- baddeleyite-type HfO2, C_O–V_O complex, charge -1, spin 1/2, on the O site with 4 Hf at a mean 2.20 Å and the O site with 3 Hf at a mean 2.08 Å, about C1 symmetry, nucleus: O with 4 Hf at 2.10 to 2.26 Å, 2.1 Å from the atom with the most spin: DD-PBE0 on HSE06 geometries ¹⁷O A_iso -7.89 MHz, anisotropic ¹⁷O hyperfine coupling constant b (A∥ = a + 2b) -1.65 MHz, ¹⁷O quadrupole coupling constant -0.78 MHz, ∫(ρ↑ − ρ↓) dV over the atom's Voronoi cell 0.012 electrons
- InGaZnO4 in P2/m, Sn on Ga's site next to interstitial F, Ga and Zn ordered in rows, charge +1, spin 1/2, about Cs symmetry, nucleus: O with 2 Ga at 1.81 to 2.01 Å, with the most spin: HSE ¹⁷O A_iso -35.6 MHz, anisotropic ¹⁷O hyperfine coupling constant b (A∥ = a + 2b) -87.9 MHz, ¹⁷O quadrupole coupling constant -7.95 MHz, asymmetry parameter η 0.80, ∫(ρ↑ − ρ↓) dV over the atom's Voronoi cell 0.536 electrons, PAW-sphere s spin population of the atom 0.008 electrons
- alpha-quartz SiO2 in No. 154, N_O–Sn_Si complex, charge 0, spin 1/2, about C1 symmetry, nucleus: O with 2 Si at 1.61 Å, 3.01 Å from the atom with the most spin: DD-PBE0 on HSE06 geometries ¹⁷O A_iso -2.04 MHz, anisotropic ¹⁷O hyperfine coupling constant b (A∥ = a + 2b) -0.90 MHz, ¹⁷O quadrupole coupling constant -5.68 MHz, ∫(ρ↑ − ρ↓) dV over the atom's Voronoi cell 0.004 electrons
- wurtzite ZnO, Si_Zn–V_Zn complex, charge +2, spin 1, about Cs symmetry, nucleus: O with 4 Zn at 1.95 to 1.99 Å, 3.02 Å from the atom with the most spin, mean of 2 alike: HSE ¹⁷O A_iso -2.39 MHz, anisotropic ¹⁷O hyperfine coupling constant b (A∥ = a + 2b) -3.20 MHz, ¹⁷O quadrupole coupling constant -0.71 MHz, asymmetry parameter η 0.27, ∫(ρ↑ − ρ↓) dV over the atom's Voronoi cell 0.034 electrons, PAW-sphere s spin population of the atom 0.001 electrons
- α-Al2O3 in R-3c, Ge on Al's site next to interstitial H, charge +1, spin 1/2, about C1 symmetry, nucleus: O with 3 Al at 1.87 to 1.94 Å and 1 Ge at 2.14 Å, 2.14 Å from the atom with the most spin: r2SCAN on HSE06 geometries (remark: this charge is never the stable one; in a test radical the isotropic part was over 25% off the all-electron value) ¹⁷O A_iso -80.2 MHz, anisotropic ¹⁷O hyperfine coupling constant b (A∥ = a + 2b) -13.8 MHz
- HfZrO4 in No. 7, point defect V_Zr, polar orthorhombic phase, Hf and Zr in alternate (001) planes, charge -1, spin 1/2, about C1 symmetry, nucleus: O with 1 O at 1.32 Å, 1 Zr at 2.29 Å and 1 Hf at 2.38 Å, 1.32 Å from the atom with the most spin: DD-PBE0 on HSE06 geometries (remark: the state is in doubt) ¹⁷O A_iso -35.5 MHz, anisotropic ¹⁷O hyperfine coupling constant b (A∥ = a + 2b) -60.8 MHz, ¹⁷O quadrupole coupling constant -14.2 MHz, ∫(ρ↑ − ρ↓) dV over the atom's Voronoi cell 0.340 electrons
- baddeleyite (ZrO2), point defect Fe_Zr, charge 0, spin 2, about C1 symmetry, nucleus: O with 1 Fe at 1.88 Å and 2 Zr at 2.10 Å, 1.88 Å from the atom with the most spin: DD-PBE0 on HSE06 geometries (remark: the ground state is unsure) ¹⁷O A_iso -4.50 MHz, anisotropic ¹⁷O hyperfine coupling constant b (A∥ = a + 2b) 3.63 MHz, ¹⁷O quadrupole coupling constant -5.79 MHz, ∫(ρ↑ − ρ↓) dV over the atom's Voronoi cell -0.018 electrons
- anatase TiO2 in No. 141, point defect Cu_Ti, charge -2, spin 1/2, about C2v symmetry, nucleus: O with 2 Ti at 1.86 to 1.93 Å and 1 Cu at 1.96 Å, 1.96 Å from the atom with the most spin, mean of 2 alike: r2SCAN on HSE06 geometries (remark: in a test radical the isotropic part was over 25% off the all-electron value) ¹⁷O A_iso -48.7 MHz, anisotropic ¹⁷O hyperfine coupling constant b (A∥ = a + 2b) -10.3 MHz